Relaxed structures from a DFT study of interstitial Be at the P core of the 30° Shockley partial in InP (F-43m)

They can include metastable forms and reference structures, such as a clean host or a free molecule. Learned potentials proposed many of the starting structures, and made any amorphous part.

The host after the guest has left (288 In and 288 P atoms), relaxed in r2SCAN:
576
Lattice="22.3452 -20.4671 0.9988 21.172 20.4671 -0.9253 0 0 16.707" pbc="T T T"
P 13.006 9.775 -0.396
In 15.431 10.622 -0.276
In 29.916 10.65 -0.338
P 15.46 13.192 -0.258
P 17.899 6.383 -0.224
P 25.149 6.375 -0.186
In 20.314 7.225 -0.185
In 27.546 7.237 -0.237
P 20.289 9.781 -0.205
P 27.519 9.783 -0.248
In 22.702 10.632 -0.196
P 22.706 13.186 -0.159
In 17.888 14.034 -0.177
In 25.116 14.045 -0.187
P 22.819 2.965 -0.101
In 25.213 3.823 -0.115
P 17.949 16.595 -0.091
P 25.14 16.595 -0.099
In 20.377 17.464 -0.06
In 15.862 0.43 0.011
In 22.963 0.413 0.024
P 13.53 -0.492 0.102
In 13.551 -3.045 0.266
In 27.977 -3.005 0.263
P 30.524 -7.246 0.408
P 32.975 -3.769 0.408
In 11.185 -6.565 0.46
In 32.945 -6.36 0.503
P 11.231 -4.059 0.477
P 8.745 -7.283 0.629
In 6.367 -2.992 0.779
In 35.417 -2.937 0.84
P 6.435 -0.447 1.028
In 4.093 0.443 1.033
P 42.893 -0.441 1.084
In 40.514 0.431 1.138
P 35.584 -0.388 1.22
P 4.412 2.988 1.27
In 6.882 3.778 1.38
In 35.924 3.904 1.513
P 6.928 6.352 1.457
P 35.973 6.445 1.555
In 9.363 7.179 1.634
P 9.995 -0.659 1.667
P 11.899 2.901 1.736
P 33.52 3.13 1.702
In 31.138 7.304 1.722
P 31.136 9.836 1.736
In 11.793 10.648 1.674
P 14.248 6.371 1.77
P 28.762 6.389 1.843
P 16.655 9.782 1.821
In 26.319 10.641 1.849
In 14.304 3.806 1.851
In 28.81 3.838 1.926
P 21.535 6.38 1.909
In 16.667 7.219 1.853
In 23.941 7.23 1.904
P 23.912 9.783 1.889
In 19.074 10.627 1.881
P 19.09 13.187 1.914
P 26.319 13.189 1.884
In 21.507 14.042 1.936
P 31.256 -0.464 2.036
P 19.202 2.977 1.955
P 26.425 2.965 1.978
In 21.605 3.825 1.978
P 21.551 16.598 2.022
In 23.967 17.47 2.006
P 17.015 -0.434 2.131
P 24.169 -0.449 2.131
In 12.273 0.376 2.128
In 19.393 0.427 2.116
In 26.555 0.413 2.117
P 19.515 -17.481 2.287
In 21.934 -16.618 2.252
P 22.002 -14.06 2.337
In 21.993 -6.395 2.342
P 21.927 -3.84 2.264
In 17.123 -2.986 2.273
In 24.335 -3.002 2.282
In 33.494 0.664 2.334
In 17.208 -13.181 2.393
In 24.426 -13.216 2.355
P 24.443 -10.656 2.38
P 17.203 -10.633 2.42
In 19.613 -9.789 2.373
In 26.869 -9.828 2.44
P 26.853 -7.263 2.399
P 19.583 -7.236 2.352
In 14.771 -6.413 2.419
P 14.745 -3.867 2.36
P 29.224 -3.856 2.376
In 31.636 -2.975 2.422
In 12.392 -9.845 2.541
In 29.271 -6.419 2.476
In 9.999 -3.118 2.497
P 31.727 -10.703 2.574
P 12.392 -7.319 2.552
P 34.162 -7.235 2.615
In 7.551 -6.413 2.735
In 36.595 -6.414 2.821
P 7.574 -3.873 2.818
P 36.654 -3.846 2.904
In 39.104 -3.015 3.007
P 2.899 -0.441 3.09
In 7.892 0.319 3.072
In 0.537 0.437 3.138
P 39.344 -0.462 3.219
In 36.967 0.383 3.299
P 8.161 2.88 3.446
P 37.095 2.961 3.555
P 10.59 6.294 3.736
In 34.779 7.29 3.663
In 10.613 3.697 3.785
In 32.377 3.999 3.823
P 32.352 6.52 3.805
In 13.001 7.197 3.84
P 13.008 9.777 3.779
In 29.925 10.671 3.839
In 27.554 7.246 3.935
P 27.528 9.793 3.928
In 15.432 10.623 3.901
P 15.458 13.191 3.917
P 15.556 2.973 3.969
P 30.042 2.968 3.99
In 17.965 3.824 4.027
P 17.9 6.382 3.953
P 25.156 6.379 3.993
In 20.314 7.226 3.992
P 20.291 9.784 3.972
In 22.704 10.637 3.98
P 22.713 13.191 4.014
In 17.885 14.033 4.005
In 25.125 14.056 3.984
P 22.822 2.969 4.079
In 25.216 3.826 4.06
P 17.944 16.593 4.098
P 25.167 16.605 4.063
In 20.37 17.462 4.125
P 27.743 -0.458 4.231
P 20.587 -0.433 4.223
In 15.764 0.424 4.182
In 22.977 0.418 4.217
In 30.123 0.394 4.169
P 23.123 -17.475 4.335
In 20.718 -2.986 4.349
P 13.395 -0.452 4.26
In 18.319 -16.618 4.386
In 25.56 -16.623 4.36
P 25.63 -14.062 4.445
In 20.805 -13.205 4.431
P 23.207 -7.246 4.439
In 18.377 -6.385 4.443
P 25.562 -3.855 4.39
P 18.32 -3.834 4.375
In 13.506 -3.003 4.422
In 27.974 -3.006 4.437
P 18.391 -14.06 4.467
In 28.071 -13.251 4.54
P 28.095 -10.677 4.537
P 20.814 -10.647 4.461
In 16.004 -9.784 4.52
In 23.231 -9.804 4.464
P 15.977 -7.239 4.51
In 25.626 -6.414 4.474
P 13.604 -10.644 4.623
In 30.519 -9.823 4.643
P 30.531 -7.241 4.579
In 11.164 -6.436 4.618
P 11.146 -3.908 4.61
P 32.984 -3.743 4.559
In 32.947 -6.337 4.671
P 8.752 -7.26 4.803
In 6.402 -2.958 4.936
In 35.453 -2.988 5.001
P 6.541 -0.423 5.134
In 33.595 0.658 5.142
In 4.174 0.419 5.153
P 42.873 -0.445 5.292
In 40.502 0.429 5.343
P 35.835 -0.478 5.435
P 4.432 2.974 5.433
In 6.915 3.726 5.538
P 6.941 6.318 5.621
In 35.961 3.916 5.656
P 35.987 6.455 5.733
P 9.8 -0.583 5.817
In 9.367 7.171 5.799
In 11.792 10.649 5.846
P 11.892 2.901 5.925
P 33.578 3.106 5.876
P 14.248 6.37 5.946
In 31.14 7.317 5.907
P 31.136 9.85 5.919
In 14.29 3.801 6.03
P 28.765 6.396 6.018
In 16.665 7.22 6.029
P 16.656 9.783 5.998
In 26.318 10.644 6.022
P 19.195 2.978 6.134
In 28.816 3.843 6.051
P 21.533 6.379 6.086
In 23.939 7.231 6.078
P 23.912 9.784 6.065
In 19.076 10.628 6.058
P 19.096 13.187 6.091
P 26.317 13.191 6.058
In 21.514 14.045 6.11
P 31.494 -0.38 6.249
P 26.43 2.97 6.154
In 21.599 3.824 6.155
P 21.568 16.601 6.197
In 23.987 17.476 6.167
P 16.967 -0.426 6.294
P 24.174 -0.445 6.328
In 12.065 0.341 6.317
In 19.355 0.427 6.288
In 26.56 0.419 6.308
In 21.932 -16.615 6.429
In 17.091 -2.977 6.448
P 19.513 -17.481 6.459
P 22.005 -14.057 6.513
In 24.427 -13.209 6.531
P 19.585 -7.23 6.538
In 21.995 -6.392 6.523
P 14.703 -3.835 6.527
P 21.929 -3.836 6.453
P 29.259 -3.829 6.542
In 24.338 -2.998 6.464
In 17.22 -13.172 6.567
P 17.208 -10.625 6.604
P 24.449 -10.648 6.554
In 19.618 -9.783 6.554
In 26.876 -9.817 6.611
P 26.868 -7.25 6.571
In 14.754 -6.382 6.593
In 29.289 -6.399 6.645
In 31.673 -2.923 6.578
P 31.728 -10.709 6.746
In 12.379 -9.794 6.709
P 12.363 -7.259 6.707
In 9.936 -2.944 6.692
P 34.16 -7.234 6.783
In 7.547 -6.4 6.907
In 36.598 -6.432 7.006
P 7.559 -3.87 6.993
P 36.659 -3.867 7.094
In 39.101 -3.012 7.195
P 2.946 -0.433 7.232
In 7.981 0.312 7.32
In 0.575 0.435 7.307
P 39.346 -0.458 7.443
In 36.994 0.463 7.496
P 8.148 2.896 7.651
P 37.12 3.008 7.728
In 34.775 7.313 7.824
In 32.36 3.948 7.938
P 10.591 6.309 7.914
In 10.593 3.715 7.952
P 32.367 6.481 7.973
In 13.002 7.203 8.013
P 13.011 9.783 7.954
In 29.919 10.678 8.016
P 15.547 2.976 8.147
P 17.897 6.384 8.13
In 27.549 7.246 8.105
P 20.291 9.783 8.149
P 27.524 9.794 8.104
In 15.437 10.621 8.081
P 15.467 13.189 8.102
P 30.017 3.007 8.161
In 17.954 3.825 8.203
In 25.211 3.829 8.23
P 25.151 6.381 8.169
In 20.31 7.226 8.168
In 22.703 10.637 8.155
P 22.713 13.192 8.191
In 17.894 14.034 8.183
In 25.124 14.056 8.156
P 25.161 16.606 8.24
In 30.19 0.463 8.277
P 22.815 2.969 8.256
P 17.96 16.597 8.276
In 20.392 17.463 8.302
P 13.346 -0.432 8.426
P 20.549 -0.431 8.402
P 27.82 -0.444 8.393
In 15.719 0.423 8.354
In 22.947 0.416 8.395
P 23.133 -17.475 8.505
In 25.571 -16.625 8.516
In 20.698 -2.983 8.526
In 18.357 -16.605 8.566
P 18.404 -14.05 8.643
P 25.636 -14.063 8.614
In 20.818 -13.199 8.609
P 20.826 -10.642 8.637
In 23.242 -9.799 8.641
P 23.222 -7.241 8.614
In 18.363 -6.377 8.621
In 25.639 -6.405 8.646
P 18.294 -3.825 8.552
P 25.585 -3.844 8.563
In 13.469 -2.976 8.602
In 28.001 -2.999 8.602
In 28.077 -13.254 8.691
P 28.096 -10.678 8.705
In 15.993 -9.769 8.694
P 15.956 -7.221 8.686
P 32.966 -3.761 8.731
P 13.584 -10.611 8.796
In 30.52 -9.828 8.815
P 30.527 -7.245 8.753
In 11.146 -6.396 8.791
In 32.945 -6.358 8.845
P 11.104 -3.87 8.773
P 8.745 -7.255 8.977
In 6.394 -2.967 9.103
In 35.416 -3.026 9.165
P 6.515 -0.421 9.298
In 4.158 0.435 9.322
P 35.717 -0.459 9.538
P 42.923 -0.444 9.481
In 40.546 0.43 9.534
P 4.424 2.987 9.607
In 6.893 3.782 9.698
In 35.994 3.938 9.827
P 6.933 6.359 9.796
In 33.555 0.678 9.941
P 35.984 6.467 9.894
In 9.368 7.18 9.976
In 11.796 10.647 10.024
P 9.792 -0.56 10.125
P 11.883 2.916 10.097
P 33.572 3.158 10.052
P 14.246 6.375 10.123
In 31.15 7.306 10.069
P 31.137 9.844 10.09
In 14.282 3.808 10.205
In 28.796 3.862 10.236
P 28.765 6.409 10.193
In 16.665 7.22 10.208
P 16.658 9.783 10.179
P 23.907 9.782 10.242
In 19.078 10.629 10.236
In 26.312 10.641 10.198
P 26.309 13.189 10.234
P 19.18 2.974 10.311
P 26.424 2.97 10.325
In 21.586 3.82 10.33
P 21.525 6.375 10.263
In 23.931 7.23 10.254
P 19.1 13.19 10.271
In 21.52 14.047 10.289
P 21.579 16.604 10.381
In 24.002 17.477 10.351
P 16.899 -0.422 10.491
P 24.195 -0.444 10.48
P 31.392 -0.435 10.453
In 12.062 0.366 10.509
In 19.303 0.421 10.469
In 26.586 0.42 10.458
P 19.532 -17.479 10.643
In 21.952 -16.618 10.607
P 21.936 -3.837 10.616
In 17.063 -2.972 10.629
In 24.345 -2.998 10.632
P 22.013 -14.059 10.691
In 17.226 -13.17 10.738
In 24.436 -13.214 10.706
P 24.453 -10.652 10.731
In 19.622 -9.783 10.725
P 26.867 -7.252 10.747
P 19.589 -7.232 10.702
In 22 -6.391 10.693
P 14.665 -3.819 10.713
P 29.253 -3.835 10.724
P 17.21 -10.624 10.767
In 26.878 -9.82 10.782
In 14.734 -6.368 10.774
In 29.288 -6.409 10.823
In 31.681 -2.998 10.782
P 31.729 -10.701 10.925
In 12.365 -9.755 10.891
P 12.328 -7.207 10.905
In 9.915 -2.941 10.877
P 34.161 -7.234 10.963
In 7.538 -6.412 11.078
In 36.597 -6.423 11.181
P 7.552 -3.882 11.162
P 36.647 -3.847 11.266
In 39.098 -3.017 11.364
P 3.003 -0.431 11.442
In 7.88 0.396 11.406
In 0.615 0.429 11.509
P 39.29 -0.452 11.59
In 36.94 0.478 11.656
P 8.11 2.943 11.817
P 37.108 3.017 11.907
In 34.781 7.297 11.997
In 10.572 3.713 12.114
P 10.585 6.307 12.096
P 32.365 6.481 12.149
P 13.009 9.779 12.134
In 32.325 3.957 12.158
In 13 7.197 12.193
In 29.925 10.676 12.189
P 15.527 2.966 12.326
P 29.993 3.007 12.34
P 17.89 6.372 12.309
P 25.15 6.382 12.341
In 20.305 7.22 12.346
In 27.545 7.254 12.283
P 20.289 9.778 12.326
P 27.525 9.801 12.279
In 15.432 10.626 12.257
In 22.702 10.635 12.334
P 15.459 13.198 12.28
In 25.129 14.056 12.337
P 22.813 2.967 12.424
In 17.944 3.812 12.385
In 25.205 3.831 12.403
P 22.717 13.191 12.371
In 17.889 14.037 12.358
P 25.178 16.611 12.428
P 20.57 -0.438 12.542
In 22.96 0.415 12.543
In 30.141 0.472 12.514
P 17.948 16.6 12.451
In 20.38 17.463 12.475
P 27.789 -0.455 12.571
In 15.647 0.414 12.573
P 23.139 -17.478 12.691
In 18.359 -16.604 12.742
In 25.573 -16.627 12.698
P 18.306 -3.836 12.705
P 25.579 -3.849 12.738
In 20.706 -2.989 12.689
P 13.228 -0.43 12.694
P 25.636 -14.065 12.797
P 18.399 -14.05 12.819
In 20.816 -13.201 12.784
P 20.822 -10.644 12.811
In 23.24 -9.802 12.815
P 15.967 -7.237 12.84
P 23.218 -7.243 12.788
In 18.37 -6.387 12.786
In 25.636 -6.411 12.824
In 13.456 -2.974 12.81
In 27.994 -3.01 12.788
In 28.069 -13.235 12.871
P 28.092 -10.665 12.885
P 13.593 -10.634 12.942
In 16 -9.782 12.861
P 30.525 -7.243 12.935
P 32.968 -3.772 12.932
In 30.519 -9.826 12.994
In 32.946 -6.37 13.03
In 11.115 -6.34 13.007
P 11.048 -3.774 13.03
P 8.735 -7.252 13.157
In 6.426 -3.003 13.287
In 35.416 -3.013 13.354
P 6.655 -0.447 13.495
In 4.25 0.426 13.533
P 42.877 -0.441 13.635
P 35.683 -0.442 13.719
In 40.492 0.434 13.698
P 4.434 2.984 13.791
In 6.88 3.818 13.88
In 35.983 3.933 14.025
P 6.928 6.383 13.976
P 35.977 6.463 14.077
In 33.528 0.68 14.241
P 33.557 3.162 14.246
In 9.367 7.187 14.156
In 11.796 10.648 14.204
P 11.835 2.878 14.289
P 14.23 6.349 14.305
In 31.14 7.302 14.25
P 31.134 9.836 14.261
In 14.265 3.777 14.389
In 28.778 3.863 14.431
P 21.53 6.375 14.439
P 28.756 6.407 14.366
In 16.653 7.206 14.384
In 23.936 7.226 14.432
P 16.65 9.773 14.352
P 23.907 9.778 14.419
In 19.072 10.622 14.411
In 26.312 10.633 14.378
P 19.095 13.184 14.442
P 26.304 13.18 14.419
P 19.195 2.973 14.483
P 26.408 2.967 14.497
In 21.599 3.821 14.506
In 21.514 14.043 14.464
P 21.57 16.601 14.55
In 23.988 17.476 14.528
P 24.162 -0.452 14.647
P 16.982 -0.439 14.613
P 31.359 -0.449 14.637
In 19.367 0.421 14.617
In 26.542 0.416 14.632
P 19.518 -17.479 14.823
In 21.942 -16.618 14.785
P 21.929 -3.842 14.789
In 17.099 -2.989 14.79
In 24.337 -3.004 14.808
P 22.006 -14.06 14.868
In 17.22 -13.174 14.919
In 24.429 -13.213 14.884
P 24.448 -10.652 14.909
P 17.206 -10.629 14.944
In 19.617 -9.788 14.901
P 26.862 -7.255 14.928
P 19.585 -7.236 14.876
In 14.759 -6.407 14.937
In 21.995 -6.396 14.869
P 14.714 -3.861 14.857
P 29.243 -3.84 14.91
In 12.097 0.377 14.887
In 12.38 -9.818 15.04
In 26.874 -9.822 14.967
P 12.365 -7.282 15.025
In 29.283 -6.413 15.007
In 31.672 -3.008 14.982
P 31.729 -10.697 15.103
P 34.161 -7.235 15.146
In 7.536 -6.438 15.27
In 9.934 -3.1 15.26
In 36.591 -6.408 15.361
P 7.529 -3.901 15.378
P 36.633 -3.834 15.457
In 39.085 -3.009 15.541
P 2.979 -0.43 15.588
In 0.593 0.432 15.646
In 7.661 0.421 15.702
P 39.259 -0.445 15.764
In 36.891 0.466 15.893
P 8.088 2.95 15.986
P 9.939 -0.638 16.12
P 37.092 3.013 16.102
In 34.772 7.287 16.189
In 10.566 3.714 16.321
P 10.576 6.304 16.274
P 32.352 6.484 16.324
In 32.318 3.956 16.368
In 12.995 7.195 16.373
P 15.561 2.968 16.497
P 29.98 3 16.511
In 17.968 3.828 16.556
P 27.736 -0.457 16.731
P 20.571 -0.436 16.729
In 30.091 0.46 16.683
P 23.133 -17.478 16.865
In 18.337 -16.606 16.924
In 25.567 -16.627 16.88
P 25.565 -3.854 16.916
P 18.313 -3.839 16.886
In 20.712 -2.988 16.868
P 18.392 -14.052 16.999
P 25.632 -14.065 16.972
In 20.808 -13.202 16.962
P 20.816 -10.646 16.989
In 15.996 -9.792 17.043
In 23.233 -9.805 16.994
P 15.971 -7.245 17.024
P 23.21 -7.247 16.966
In 18.373 -6.39 16.965
In 25.628 -6.414 17.004
In 28.067 -13.243 17.064
P 28.091 -10.672 17.068
P 13.589 -10.642 17.126
In 30.517 -9.827 17.174
